We ran transition-state theory on ωB97M-V//r²SCAN+rVV10 on the reaction MoO2Cl* + H2 → MoHOCl(OH)* on a-Ta<sub>2</sub>O<sub>5</sub> (4.7 OH/nm²) bearing O-MoO<sub>2</sub>Cl* from O-H* + MoO<sub>2</sub>Cl<sub>2</sub> → O-MoO<sub>2</sub>Cl* + HCl (surface cell area 1.27 nm², p = 10 Pa) (remark: not checked against measurements; one patch of a glass that a learned potential made; the adsorbed and transition states count from slightly different forms of the surface; the precursor's own reaction is doubtful; the reference surface relaxed to a lower form; the slab has a lower form; with estimated vibrations) and found that its log10 of the forward rate constant from the adsorbed state (s⁻¹) at 250 °C is -5.3.
When a free-standing (100) slab, 0.75 nm thick, of RuAl [Pm-3m, #221] (thickness 5 atomic layers, two Al-terminated surfaces, T = 300 K, I ∥ [011]) is calculated with PBEsol on rescaled r²SCAN geometries (remark: not checked against measurements), the ballistic conductance per unit width is 4.66 G₀/nm, the G<sub>ballistic</sub>/A is 0.485 ×10¹⁵ S/m², the ballistic conductance per unit area relative to bulk is 0.354 and the σ/σ<sub>bulk</sub> (same constant τ) is 0.452.
We ran r²SCAN on HSE06 geometries on the Si-Zn pair (Si<sub>Ga</sub>–Zn<sub>Ga</sub>) in InGaZnO<sub>4</sub> [P2/m, #10] (Ga and Zn ordered in rows, charge +1, spin 1/2, about C1 symmetry, nucleus: O with 1 Zn at 1.97 Å and 3 In at 2.16 to 2.18 Å, 2.88 Å from the atom with the most spin) and found that its oxygen-17 quadrupole coupling constant (QCC) is -0.91 MHz and its ∫(ρ↑ − ρ↓) dV over the atom's Voronoi cell is 0.061 electrons.
When anatase TiO<sub>2</sub>:La,Cl (2 La replacing Ti, 2 Cl replacing O, 8-formula-unit cell) (lowest-energy configuration found, relaxed to zero stress, space group P-1, parent anatase axes with a ≤ b) is calculated with DFT-PBEsol (remark: not checked against measurements; the anatase cell is probably only metastable; the anatase cell is partly reconstructed), the unit-cell dimension a is 3.898 Å, the lattice constant b is 3.907 Å, the c-axis lattice constant is 11.284 Å, the V<sub>f</sub>.u. is 41.91 Å^3 and the largest deviation of α, β or γ from 90° is 10.6 deg.
We ran r²SCAN+rVV10 on La,Ti-codoped polar orthorhombic (Pca2_1) Hf<sub>0.5</sub>Zr<sub>0.5</sub>O<sub>2</sub> with La on 6.25% and Ti on 3.12% of the cation sites and compensating vacancies on 1.56% of the O sites (unstressed, disorder represented by a single Zr<sub>15</sub>Hf<sub>14</sub>La<sub>2</sub>TiO<sub>63</sub> quasirandom cell) and found that its density is 7.929 g/cm^3 and its effective polar-mode frequency is 290 cm-1.
We ran ωB97M-V/SMD//B3LYP-D4 on neutral Si–Ge bond hydrolysis in Si(SiH<sub>3</sub>)<sub>2</sub>(OH)–GeH<sub>3</sub> (SiGe cluster model) in water (model with 3 extra explicit waters, reacting directly in pure water without forming an adduct) (remark: this method missed its lab check) and found that its ΔE<sub>elec</sub> of the reactant complex vs. separated reactants is -34.3 kJ/mol, its electronic energy of the first transition state relative to the separated reactants (Si-O forms, Si-Ge breaks and H transfer) is 30.6 kJ/mol, its electronic energy of the post-cleavage intermediate (new group on the central atom) minus the sum of the electronic energies of the isolated reactants is 31.3 kJ/mol, its electronic energy of the second saddle point (H transfer) relative to the separated-reactant asymptote is 32.0 kJ/mol and its electronic energy ΔE of the product complex referenced to the free reactants is -95.2 kJ/mol.
We ran r²SCAN+rVV10//rev-vdW-DF2 on the reaction cyclo[CH2CH2CH2CHCHCH]* → chd* + H* on Si-terminated Mo5Si3(110) (chd: 1,3-cyclohexadiene) (remark: not checked against measurements) and found that its reaction energy at infinite separation of the adsorbed species is -0.39 eV.
When gaseous SnH3Et (name: ethyltrihydridotin) is calculated with ωB97M-V without VV10//ωB97X-D3(BJ), the net dipole moment is 0.92 D.
When one Pb atom on free-standing nanoporous graphene with a H-terminated one-ring pore (6 C atoms removed, 6 rim atoms each bonded to one H) is calculated with rev-vdW-DF2 on r²SCAN+rVV10 geometries (remark: the same calculation in r2SCAN+rVV10 missed its lab check), the binding energy at the most stable site, relative to the free atom (positive = bound) is 1.20 eV, the saddle-point energy for passing through, measured from the free-atom limit is 0.68 eV, the energy at the global minimum site vs. adatom on the pristine sheet is -0.73 eV and the transition-state energy of through-layer migration, adatom on the pristine layer as reference is 1.15 eV.
When an O atom (bonded to 3 In; 3.17 Å from the defect) at interstitial H (charge -1; as H on metal; nearest metals In at 1.9 Å, In at 2.1 Å, In at 3.6 Å, In at 3.7 Å and In at 3.8 Å) in amorphous indium-zinc oxide (2:1 In:Zn) is calculated with DFT-r2SCAN (remark: not checked against measurements; a learned potential made the glass; usually not the lowest form at this charge; without the cell's charged background, about 0.2 eV higher per unit of positive charge; with the core hole its sign may differ), the initial-state oxygen 1s core-electron binding energy minus its mean value in the film without defects is -0.14 eV and the initial-state O 1s core-level binding energy shift relative to the same atom in the defect-free structure is 0.05 eV.
When the reaction Si-N + NH3 → Si-NH2 + H-N of one molecule with one Si-N bond in amorphous SiBCN with 8% H (modelled as Si28B24N54C8H10) (at one 1.84 Å bond picked for a low transition state and for a low product, with the attacked Si bonded to 4 N, and the leaving N to 3 Si at angles of 108° and 129° to the bond) is calculated with r²SCAN on r²SCAN+rVV10 geometries (remark: the same calculation in r2SCAN+rVV10 missed its lab check on reaction energies; the glass is a bond-switching model; this glass's gap and easiest reactions may be those of defects), the overall reaction energy from the free gas molecule and guest-free glass to the product (negative if downhill) is -1.48 eV.
When SiHCl<sub>3</sub> on TiN(111) capped by 1 ML O in the N lattice sites of the next layer (intact molecule, surface coverage 1.08 nm^-2) is calculated with vdW-DF2 (remark: not checked against measurements; an idealized termination), the E<sub>ads</sub> (negative for stable adsorption) is -0.39 eV.
We ran r²SCAN molecular dynamics on one impact of a neutral 14.3 eV Xe atom on clean (111) surface of platinum (incident axis tilted 45° from the surface normal, two top-layer Pt atoms 0.44 and 1.89 Å off axis, slab T = 0 K, depth from the top host atom (+ below, − above)) (remark: one trajectory, not a mean) and found that its potential energy gained by the system at time 276.3 fs is 3.66 eV.
We ran DFT-r2SCAN on amorphous AlN with one added Li atom (charge state q = +1, lowest-energy site per supercell, averaged over supercells) (remark: a learned potential made the glass) and found that its atoms-in-molecules (AIM) charge on Li is 0.87 e and its N↑ − N↓ is 0 Bohr magnetons.
When the reaction F* + SiMe3(NMe2) → NMe2* + SiMe3F (SiMe3(NMe2) = (dimethylamino)trimethylsilane) on Al<sub>2</sub>O<sub>3</sub> (amorphous, 7.2 surface F per nm²) (lateral cell area: 1.11 nm²) is calculated with r²SCAN+rVV10 (remark: not checked against measurements; one patch of a glass that a learned potential made; other bonds change too; the slab has a lower form), the adsorbed-product state energy with respect to the isolated reactants is -0.38 eV, the overall reaction energy, separated reactants to separated products is 0.61 eV and the ΔE<sub>des</sub> (gaseous product) is 0.98 eV.
When Co(0001) with adsorbed CH<sub>3</sub>CH<sub>2</sub>CH<sub>2</sub>CH is calculated with RPBE//rev-vdW-DF2 (remark: the same calculation in rev-vdW-DF2 missed its lab check), the reaction energy of formation from gaseous CH<sub>4</sub> and gaseous H<sub>2</sub> is 3.88 eV.
When the reaction Mo(PhEt)2 → C16H19Mo* + H* (by C-H scission; Mo(PhEt)2 = bis(ethylbenzene)molybdenum) on bare W(110) (1.13 nm² cell) is calculated with r²SCAN+rVV10 (remark: this method missed its lab check on barriers; a lower, reacted state exists; crowded by its periodic images; the adsorbed molecule has a nearly broken bond), the transition-state energy relative to the adsorbed state is 0.81 eV.
We ran ωB97M-V//ωB97X-D3(BJ) on the ligand redistribution RhCl(PF3)2(g) + Al(CH3)3(g) → Rh(CH3)(PF3)2(g) + Al(CH3)2Cl(g) (remark: not checked against measurements) and found that its enthalpy of the singlet transition state for step 1 of 2 relative to the separated reactants at 298 K is -136.9 kJ/mol.
When the aqueous cleavage of the Si-N bond of Si(NHSiH3)2(OH)-NHSiH3 (a cluster model of silicon nitride) by HF with acetic acid (3 further explicit waters, etchant at 1 mol/L, its parts already together, an alternative to the lowest path found, associative path) is calculated with ωB97M-V/SMD//B3LYP-D4 (remark: this method missed its lab check; ωB97M-V's Si-N barriers are far below those from measured etch rates), the ΔG‡ at 25 °C (maximum rise in G from the reactants or any prior minimum) is 33.0 kJ/mol.
When an O vacancy in an O-enriched stack of amorphous SiO<sub>2</sub> between Ru(0001) electrodes, 1.1 extra O per nm² (interface 2, a-SiO<sub>2</sub> side, 6.4 Å from the electrode's surface plane, site bonded to 2 Si, 10.5×10¹³ /cm²) is calculated with DFT-r2SCAN (remark: one site in one model), the defect charge state q at the Fermi level of the electrode is 0.00 e, the change in the electrode's Bader electron count caused by the defect is 0.00 and the d<sub>min</sub>(Si–Si) across the vacancy is 2.35 Å.
When the step from cyclo[CCCH<sub>2</sub>CH<sub>2</sub>CCH(O)CH<sub>2</sub>CH<sub>2</sub>]* and O* (initial state) to cyclo[CCCH<sub>2</sub>CH<sub>2</sub>CH(O)CCHCH<sub>2</sub>]* and OH* (final state) on the Ir(211) facet is calculated with r²SCAN+rVV10//rev-vdW-DF2 (remark: not checked against measurements), the reaction energy at infinite separation of the adsorbed species is -0.33 eV.
When the reaction Ru(EtCp)2 → C14H17Ru* + H* (by C-H scission; Ru(EtCp)2 = bis(ethylcyclopentadienyl)ruthenium) at a full inhibitor layer of methanethiol (bound by MeSH → CH3S* + ½ H2; 6.1 per nm²) on clean copper (111) surface (lateral cell area: 1.48 nm²) is calculated with r²SCAN+rVV10 (remark: an unconfirmed saddle), the interatomic distance between the reacting carbon and hydrogen atoms at the transition state is 1.74 Å, the interatomic distance between the reacting hydrogen and copper atoms at the transition state is 1.78 Å and the interatomic distance between the reacting carbon and copper atoms at the transition state is 1.94 Å.
When the reaction Ta(NMe2)5 → C10H29N5Ta* + H* (by C-H scission; Ta(NMe2)5 = pentakis(dimethylamido)tantalum) at a full inhibitor layer of bis(dimethylamino)dimethylsilane (bound by SiMe2(NMe2)2 → SiC6H17N2* + ½ H2; 1.9 per nm²), less one molecule per cell, on clean ruthenium (0001) surface (surface cell area 1.57 nm², p = 10 Pa) is calculated with transition-state theory on rev-vdW-DF2//r²SCAN+rVV10 (remark: not checked against measurements; assumes that the H is carried off; with estimated vibrations), the base-10 logarithm of the per-site net rate in s⁻¹ at 150 °C, assuming no competing reactions is 1.6, the base-10 logarithm of the per-site net rate in s⁻¹ at 250 °C, assuming no competing reactions is 0.1 and the base-10 logarithm of the per-site net rate in s⁻¹ at 350 °C, assuming no competing reactions is -0.9.
We ran r²SCAN+rVV10 on rescaled r²SCAN geometries on interstitial S in CoAl [Pm-3m] (most stable site, S next to 4 Co and 2 Al, S taken from H2S with release of H2) (remark: not checked against measurements; run without spin, though r2SCAN would give the crystal moments; the small cell strains the interstitial, raising its energy) and found that its dissolution energy neglecting zero-point vibrations is 6.09 eV and its solution energy including r2SCAN zero-point energy is 6.04 eV.
We ran PBE0-D3(BJ)//ωB97X-D3(BJ) on the dipolar dissociation (DD) channel e⁻ + SiCl(SH) → [SH]⁻ + [SiCl]⁺ + e⁻ (gas phase) (remark: not checked against measurements) and found that its 0 K thermochemical limit for the reaction is 8.88 eV.
We ran DFT-r2SCAN on H interstitial near the amorphous HfO<sub>2</sub>/amorphous InGaZnO<sub>4</sub> interface (host a-HfO<sub>2</sub>, depth from interface 2: 3.3 Å, bonded neighbors: 1 O at q = +1, 1 Hf and 1 In at q = -1) (remark: one site in one model; one charge is only metastable; its depth differs with its charge; the same calculation in HSE06 missed its lab check) and found that its E<sub>t</sub> − E<sub>v</sub> (+1/-1), a-InGaZnO<sub>4</sub> is 2.77 eV.
We ran DFT-r2SCAN on N at an interstitial site (N<sub>i</sub>) in fcc Al (lowest-energy structure on the migration pathway) (remark: the same calculation in PBEsol missed its lab check) and found that its diagonal component of the isotropic elastic dipole tensor, P<sub>11</sub> = P<sub>22</sub> = P<sub>33</sub> (positive for lattice expansion) is 6.6 eV.
When the gas-phase dissociation RuCp(CO)2⁻ → Ru(CO)2 + Cp⁻ is calculated with ωB97M-V//ωB97X-D3(BJ) (remark: not checked against measurements), the 0 K dissociation energy is 4.10 eV.
When the gas-phase reaction cyclo[CH2CH2CH2CH2CH2] → cyclo[CH2CH2CH2CHCH] + H2 is calculated with ωB97M(2)//PBE0-D3(BJ) (remark: not checked against measurements), the 298 K enthalpy of reaction is 116.8 kJ/mol.
We ran LAK with a full core hole on r²SCAN geometries on a hydroxyl's O at interstitial H (charge +1) in In-Ga-Zn oxide (amorphous, 5:1:6 metal atomic ratio) (remark: such values missed their lab check; a learned potential made the glass; some sites include a lasting rearrangement of the glass) and found that its site-averaged oxygen K-edge X-ray absorption centroid shift (16 sites, each referenced to the same atom without the defect) is 0.94 eV, its O K-edge absorption centroid shift relative to the same atom without the defect, minimum over 16 sites is 0.62 eV, its shift of the intensity-weighted mean energy of the oxygen K-edge absorption from the same atom's defect-free value, maximum over 16 sites is 1.61 eV, its 1σ scatter of the O K-edge XAS center-of-gravity shift over 16 sites is 0.27 eV, its shift of the intensity-weighted mean energy of the oxygen K-edge absorption from the same atom's defect-free value, averaged across the 8 sites where the absorber is bound to 2 In and 1 Zn is 0.93 eV and its shift of the intensity-weighted mean energy of the oxygen K-edge absorption from the same atom's defect-free value, averaged across the 5 sites where the absorber is bound to 1 In and 2 Zn is 0.96 eV.
When an O atom (bonded to 4 In; 2.87 Å from the defect) at interstitial H (charge -1; as H on metal; nearest metals In at 1.8 Å, In at 2.1 Å, In at 2.9 Å, In at 2.9 Å and In at 3.2 Å) in amorphous In-Ga-Zn oxide (In:Ga:Zn = 10:1:1) is calculated with DFT-r2SCAN (remark: such values missed their lab check; a learned potential made the glass; usually not the lowest form at this charge), the ¹⁷O quadrupole coupling C_Q (eQV_zz/h) is -1.73 MHz and the quadrupolar asymmetry parameter η<sub>Q</sub> is 0.20.
When D022 TaPd<sub>3</sub> [I4/mmm, #139] (orientation-averaged, single crystal, diffuse surface scattering (p = 0)) is calculated with RPBE + a Boltzmann size-effect model (remark: not checked against measurements; its bulk resistivity comes from a calculation that missed its lab check), the resistivity of a 5 nm wide square wire at 295 K is 42.6 μΩ cm, the resistivity of a 10 nm wide square wire at 295 K is 26.8 μΩ cm, the resistivity of a 20 nm wide square wire at 295 K is 18.7 μΩ cm and the resistivity of a 50 nm wide square wire at 295 K is 13.9 μΩ cm.